Calculated properties

Compound & System & Functional & Remark & Mean Born effective charge of Zr along a [e] & Mean Born effective charge of Zr along b [e] & Mean Born effective charge of Zr along c [e] & Mean Born effective charge of O along a [e] & Mean Born effective charge of O along b [e] & Mean Born effective charge of O along c [e] \\
\hline
perovskite BaZrO3 with 6 Sn for Zr in 8 formula units & one quasi-random cell, stress-free, space group P4/mmm, pseudocubic axes a ≤ b ≤ c & PBEsol on r2SCAN+rVV10 geometries & not checked against measurements & 5.75 & 5.75 & 6.18 & -2.52 & -2.52 & -2.56 \\
8-formula-unit perovskite BaZrO$_3$ cell containing 2 Y in place of Ba and 1 vacant Ba site & most stable configuration found, relaxed to zero stress, Pmm2, a$_{pc}$ ≤ b$_{pc}$ ≤ c$_{pc}$ & PBEsol on r2SCAN+rVV10 geometries & not checked against measurements & 5.74 & 5.98 & 5.86 & -2.77 & -2.88 & -2.85 \\
perovskite BaZrO3 with 1 Cd for Ba in 8 formula units & stress-free, space group Pm, pseudocubic axes a ≤ b ≤ c & PBEsol on r2SCAN+rVV10 geometries & not checked against measurements & 6.02 & 6.14 & 5.97 & -2.90 & -2.96 & -2.88 \\